At the r2SCAN on r2SCAN+rVV10 geometries level, a surface Si atom (bonded to 3 Si, and to Ga of the adsorbate; 0.2 Å below the adsorbate-free surface's top heavy atom) beside reacted GaMe3 (split into C2H6Ga (on Si) and CH3 (on Si)) on pristine p(2×2)-reconstructed Si(100) with buckled dimers (adsorbate coverage of 0.85 per nm²) (remark: other products may be lower) shows a Bader charge of Si (ground state) of 0.05 e and a Bader charge of Si (with the core hole, counting its charge) of -1.27 e.
According to DFT-r2SCAN, a boron-on-carbon substitution in 4H-carborundum (space group P6$_3$mc) (4H polytype, charge -1, on the C site with 4 Si at 1.89 Å, atom: Si with 3 C at 1.90 to 1.91 Å and 1 B at 1.91 Å, 1.9 Å from the defect) has a Bader charge of Si (ground state) of 2.55 e and a change in the Bader charge of Si (from the perfect crystal) of -0.18 e.
According to r2SCAN on r2SCAN+rVV10 geometries, a surface Si atom (bonded to 3 O, and to O of the adsorbate; 1.5 Å below the adsorbate-free surface's top heavy atom) beside reacted tBuCOOH (split into C5H9O2 (on Si) and H (on O)) on dried amorphous SiO$_2$ surface with strained, exposed Si and a free OH density of 1.4 nm⁻² (adsorbate coverage of 0.69 per nm²) (remark: one small patch, and a learned potential made the glass; the surface is metastable, as it has a lower form; other products may be lower) has a Bader charge of Si (ground state) of 3.23 e and a Bader charge of Si (with the core hole, counting its charge) of 3.48 e.
At the r2SCAN on r2SCAN+rVV10 geometries level, a Si atom (in C3H9Si; bonded to 3 C, and to N of the surface) of the adsorbed product of the step SiMe3(NMe2) → SiMe3* + NMe2* on bare TiN(100) surface (adsorbate coverage of 0.86 per nm²) (remark: the product may have lower forms; the hole is probably overscreened in this small cell) shows a Bader charge of Si (with the core hole, counting its charge) of 2.08 e and an adsorbate's gain of Bader electrons with the core hole (which overstates the charge transfer) of 0.69.